Computed values

DFT (r2SCAN) gives the random-alloy phase of Ba$_{0.375}$Sr$_{0.625}$Cu$_2$O$_2$ (space group I4$_1$/amd) a ⟨d$_{NN}$(Ba–O)⟩ of 2.79 Å and a ⟨d$_{NN}$(Sr–O)⟩ of 2.64 Å.
DFT (r2SCAN) gives a dilute As impurity in D88 Zr$_5$Si$_3$ (remark: it replaces Si; with a chemical potential of -1.84 eV for the replaced atom) an enthalpy of solution from the pure element of -2.61 eV.
r2SCAN with HSE06 band edges gives an O$_{\mathrm{i}}$ center in La$_2$Si$_2$O$_7$ (space group P1) (in the growth that favours it most) (remark: further charges may be stable) a defect formation energy E^f for a mid-gap Fermi level of 2.10 eV.
r2SCAN+U gives Cu2NiSiO5 (space group C2/m) a magnetization M of 0.0 μ_B/atom.
r2SCAN with HSE06 band edges gives a H$_{\mathrm{i}}$ center in V$_2$O$_5$ (space group Cc) (remark: further charges may be stable) a ZPL energy for hole capture by the 0 charge state of 2.60 eV, a relaxation energy for hole capture in charge state 0 of 0.64 eV, a ⟨ħω⟩ (h⁺ capture, initial q = 0) of 98 meV, a S (Huang–Rhys, lower bound) for h⁺ capture at q = 0 of 6.5, a classical NMP hole-capture barrier (initial charge state 0) of 1.51 eV and a free-to-bound emission peak (radiative hole capture, initial q = 0) of 1.96 eV.
DFT (r2SCAN) predicts that Cu$_2$Ti$_3$O$_8$(110) surface (space group C2/m) (terminated by O over O and Cu, from the bulk band edges) has an ionization potential of 7.0 eV.
DFT (r2SCAN) gives BiCuO$_3$(001) surface (space group Pnma) (terminated by Bi (out of Bi$_2$Cu$_2$) over 2 O, O, BiCu$_2$ (out of Bi$_2$Cu$_2$) and O) an occupied surface-state energy referenced to the valence band top of 0.16 eV, a depth of empty surface states below the conduction band minimum of 0.31 eV and a half the trace of the surface stress tensor (tensile positive) of 0.1 N/m.
DFT (r2SCAN) predicts that UFeGa$_5$(100) surface (space group P4/mmm) (terminated by 3 Ga over UFeGa$_2$) has an E$_{vac}$ − E$_F$ of 4.4 eV.
DFT (r2SCAN) predicts that a neutral V$_{\mathrm{Co}}$ center in Zr$_2$Co (space group I4/mcm) (Co-rich) has an unrelaxed formation energy E$_f$ of 1.79 eV and a ΔM$_{tot}$ of 1.6 Bohr magnetons.
DFT (r2SCAN) predicts that NiPdSi$_2$(001) surface (space group P2$_1$/m) (terminated by Si over Pd) has a half the trace of the surface stress tensor (tensile positive) of 0.3 N/m.
hybrid DFT (HSE06) gives Ge migration by the vacancy mechanism in GaN (wurtzite, on Ga's site, paired with a vacancy of Ga, charge -2) (remark: this method missed its lab check) a diffusion barrier in the (0 0 1) plane of 2.71 eV.
hybrid DFT (HSE06) gives a nearest-neighbor C$_{\mathrm{i}}$–C$_{\mathrm{i}}$ pair in 4H-SiC (space group P6$_3$mc) an E$_{bind}$ for C$_{\mathrm{i}}^{+}$ + C$_{\mathrm{i}}^{+}$ → (C$_{\mathrm{i}}$–C$_{\mathrm{i}}$)$^{2+}$ (isolated defects minus complex) of 3.32 eV, an E$_{bind}$ for C$_{\mathrm{i}}^{0}$ + C$_{\mathrm{i}}^{+}$ → (C$_{\mathrm{i}}$–C$_{\mathrm{i}}$)$^{+}$ (isolated defects minus complex) of 4.56 eV and an E$_{bind}$ for C$_{\mathrm{i}}^{0}$ + C$_{\mathrm{i}}^{0}$ → (C$_{\mathrm{i}}$–C$_{\mathrm{i}}$)$^{0}$ (isolated defects minus complex) of 5.38 eV.
DD-RSH-CAM gives a W$_{\mathrm{Nb}}$ center in columbite MgNb$_2$O$_6$ (remark: further charges may be stable) a FWHM at 300 K of the luminescence from hole capture by a centre of charge 0 of 0.81 eV.
DFT (r2SCAN) gives the cubic uranium iron phosphide UFe4P12(110) surface (space group Im-3, cubic) (outermost layer P, subsurface 2 P, from the bulk band edges) an E$_{vac}$ − E$_{CBM}$ of 4.5 eV.
r2SCAN+rVV10 predicts that a neutral V$_{\mathrm{Sb}}$ center in BiSbS$_3$ (space group Pnma) (Sb-rich) has an E$_f$ of 2.6 eV.
r2SCAN+rVV10 predicts that Tl2Te2O5 (space group P21/c) has a layer thickness between outermost atomic planes of 6.32 Å, a centre-to-centre layer separation in the crystal of 6.38 Å and a shortest interatomic distance between layers of 3.24 Å.
DFT (r2SCAN) predicts that the random-alloy phase of Zr$_{0.75}$Nb$_{0.25}$O$_2$ (space group P2$_1$/c) has a mean atomic volume of 12 Å³/atom.
DD-RSH-CAM predicts that a V$_{\mathrm{As}}$ center in wurtzite InAs (space group P6$_3$mc) has a (+/0) thermodynamic transition level above the valence band edge of 0.56 eV and a (+/0) thermodynamic transition level below the conduction band edge of 0.00 eV.
DFT (r2SCAN) gives the random-alloy phase of Zr$_{0.75}$Mg$_{0.25}$ (space group P6$_3$/mmc) an average Zr–Zr nearest-neighbor distance of 3.19 Å, a ⟨d$_{NN}$(Zr–Mg)⟩ of 3.21 Å and an average Mg–Mg nearest-neighbor distance of 3.14 Å.
DFT (r2SCAN) predicts that ordered Ta$_{0.5}$Nb$_{0.5}$O$_2$(001) surface (space group C2/m) (terminated by O over Ta, from the bulk band edges) has an ionization potential of 5.4 eV.
r2SCAN+rVV10 with HSE06 band edges predicts that Mg on Cu's site in CuHg2AlSe4 (space group I-4) (in the growth that favours it most) has a formation energy at the VBM for charge state +1 of -0.46 eV and a formation energy at the VBM for charge state 0 of 0.41 eV.
r2SCAN with HSE06 band edges gives a Si$_{\mathrm{Al}}$ center in AgCd$_2$AlS$_4$ (space group I$\bar{4}$2m) a (+/0) thermodynamic transition level above the valence band edge of 2.43 eV and a (+/0) thermodynamic transition level below the conduction band edge of 0.04 eV.
r2SCAN with HSE06 band edges predicts that Zr on Nd's site in Sr2NdTaO6 (space group P21/c) (remark: further charges may be stable) has a non-4f unpaired-electron count for net charge +1 of 0.00 and a non-4f unpaired-electron count for net charge 0 of 1.
r2SCAN+U predicts that SrCrF$_6$(11$\bar{1}$) surface (space group C2/m) (terminated by 2 F over SrCrF$_2$, from the bulk band edges) has an E$_{vac}$ − E$_{CBM}$ of 7.4 eV.
r2SCAN+rVV10 gives C$_{13}$H$_{10}$CuN$_2$O$_4$ (space group P2$_1$) an E$_{exfol}$ of 13.3 meV/Å², an E$_{exfoliation}$ of 9 meV/atom, a single-layer ionisation potential of 5.07 eV and a monolayer EA of 3.50 eV.
hybrid DFT (HSE06) gives Sn vacancy in chalcopyrite CdSnP2 (space group I-42d) a (2+/+) thermodynamic transition level above the valence band edge of 0.25 eV, a (2+/+) thermodynamic transition level below the conduction band edge of 0.95 eV, a (+/0) thermodynamic transition level above the valence band edge of 0.29 eV and a (+/0) thermodynamic transition level below the conduction band edge of 0.91 eV.
DFT (r2SCAN) predicts that the (001) surface of Ba2Zn2B6O13 (space group P-1) (ending in O over Zn, from the bulk band edges) has an ionization potential of 6.9 eV.
r2SCAN with HSE06 band edges predicts that a P$_{\mathrm{Ga}}$ center in GaAl$_2$P$_3$ (space group Cc) has a FWHM at 300 K of the luminescence from hole capture by a centre of charge +1 of 0.32 eV.
DFT (r2SCAN) predicts that the random-alloy phase of Pd$_{0.492}$Pt$_{0.508}$ (space group Fm$\bar{3}$m) has an average sphere-integrated spin moment magnitude per Pt atom of 0.36 Bohr magnetons and an average sphere-integrated spin moment magnitude per Pd atom of 0.32 Bohr magnetons.
hybrid DFT (HSE06) gives InNbO$_3$(0001) surface (space group R$\bar{3}$) (terminated by In over 3 O, from the bulk band edges) an E$_{vac}$ − E$_{CBM}$ of 3.0 eV.
r2SCAN+rVV10 predicts that C$_{22}$H$_{18}$CuN$_{10}$O$_{14}$S$_4$(001) surface (space group P$\bar{1}$) (terminated by O (out of OH) over H, N, O (out of ON), O, a half layer of C, C, N (out of NH), a half layer of C, O, CO, ONH, CO (out of COH) and C and, on the other side, terminated by H (out of COH) over a half layer of C, H (out of NH), NH, a half layer of C, N (out of ON), H, H (out of OH) and H) has an average surface energy of the two slab faces of 0.24 J/m², an occupied surface-state energy referenced to the valence band top of 0.22 eV, a depth of empty surface states below the conduction band minimum of 0.31 eV and a mean direction-averaged surface stress (tensile positive) of 0.1 N/m.
DFT (r2SCAN) gives Zn$_2$SiO$_4$ phase II(110) surface (terminated by O over O and Zn) a surface energy σ of 1.1 J/m².